compound & symmetry & theory & result \\
\hline
CrV3Sb2(PO4)6 & P1 & r²SCAN+U & distance between the nearest phosphorus and oxygen atoms 1.50 Å; distance between the nearest chromium and oxygen atoms 1.90 Å; distance between the nearest vanadium and oxygen atoms 1.90 Å; distance between the nearest antimony and oxygen atoms 2.10 Å \\
SrAgSnTe3 & P21/m & r²SCAN+rVV10 & nearest-neighbour spacing d(Ag–Ag) 2.81 Å; distance between the nearest silver and tellurium atoms 2.85 Å; distance between the nearest tin and tellurium atoms 3.01 Å; distance between the nearest strontium and tellurium atoms 3.37 Å \\
Hf-Co-Bi compound Hf$_7$Co$_2$Bi$_2$ & Imm2 & r²SCAN & distance between the nearest hafnium and cobalt atoms 2.50 Å; distance between the nearest hafnium and bismuth atoms 2.97 Å \\
Nb-V-Co compound NbVCo & Imma & r²SCAN & nearest-neighbour spacing d(V–V) 2.41 Å; distance between the nearest vanadium and cobalt atoms 2.44 Å; distance between the nearest niobium and vanadium atoms 2.82 Å \\
AgBaGdSSe$_2$ & Cmcm & r²SCAN+rVV10 & distance between the nearest silver and sulfur atoms 2.55 Å; distance between the nearest silver and selenium atoms 2.61 Å; distance between the nearest gadolinium and sulfur atoms 2.82 Å; distance between the nearest barium and sulfur atoms 3.15 Å \\
Hf-Ni-Pd-Pt compound HfNiPdPt & Pmmm & r²SCAN & distance between the nearest hafnium and platinum atoms 2.76 Å; distance between the nearest nickel and palladium atoms 2.76 Å \\
Pt3I8 & P41212 & r²SCAN+rVV10 & distance between the nearest platinum and iodine atoms 2.62 Å \\
Mn-Pd-Zn compound Mn$_2$Pd$_9$Zn & P4/mmm & r²SCAN & nearest-neighbour spacing d(Pd–Pd) 2.74 Å; distance between the nearest palladium and zinc atoms 2.74 Å; distance between the nearest manganese and palladium atoms 2.75 Å \\
calcium yttrium sulfide Ca$_3$Y$_4$S$_8$ & C2/m & r²SCAN & distance between the nearest yttrium and sulfur atoms 2.72 Å; distance between the nearest calcium and sulfur atoms 2.79 Å \\
Cs$_2$Mo$_3$O$_{19}$P$_5$ & P2$_1$/m & r²SCAN+U & distance between the nearest phosphorus and oxygen atoms 1.49 Å; distance between the nearest molybdenum and oxygen atoms 1.85 Å; distance between the nearest cesium and oxygen atoms 2.92 Å \\
Sr2Pd3GeSb4 & P-4m2 & r²SCAN & distance between the nearest palladium and antimony atoms 2.63 Å; distance between the nearest germanium and antimony atoms 2.77 Å; distance between the nearest strontium and palladium atoms 3.58 Å \\
C$_{32}$H$_{30}$Ag$_2$N$_4$O$_8$ & P-1 & r²SCAN+rVV10 & distance between the nearest oxygen and hydrogen atoms 0.98 Å; distance between the nearest carbon and hydrogen atoms 1.08 Å; distance between the nearest carbon and oxygen atoms 1.26 Å; distance between the nearest carbon and nitrogen atoms 1.34 Å; nearest-neighbour spacing d(C–C) 1.37 Å; distance between the nearest silver and nitrogen atoms 2.13 Å \\